First-principles data

Calculations on a zero-bias junction of FE Hf0.5Zr0.5O2(001) (Pca2_1) with N-terminated TiN(111) on both sides (t = 8 cation layers, ordered alloy, B1 TiN strain-matched to the film, abrupt monodomain model, P = 0 for cubic fluorite, 1/2 excess H per outermost cation at the top interface, P pointing from bottom to top) with LDA on r2SCAN+rVV10 geometries (remark: not checked against measurements; an electrode reconstructed; an electrode reconstructed in the reference capacitor; includes any change in the interface's reconstruction) yield an energy change from the stoichiometric interface (relative to H2 at 0 K, uncorrected) of -0.93 eV per H added.